| Crystal | Symmetry | Method | Remark | Computed band gap [eV] | observed |
|---|---|---|---|---|---|
| AuSn5Te4 | I4/mmm | r2SCAN+rVV10 | - | 0.00 | - |
| NaGaO2 | R-3m | HSE06 | - | 5.03 | - |
| C2H5ClN4 | P21/c | r2SCAN+rVV10 | - | 4.68 | - |
| Sr6RhAg2 | P2_1/c | r²SCAN | - | 0.00 | - |
| Ni5GaSb | P4/mmm | HSE06 | - | 0.00 | - |
| Sc5Zn24 | I-43m | r²SCAN | - | 0.00 | - |
| Ag2Se | P4/nmm | HSE06 | - | 0.90 | Ag2Se (P212121): band gap = 0.07 eV (approximate) |
| Cs3Ho3US8 | R-3m | HSE06 | 4f levels left out | 2.62 | - |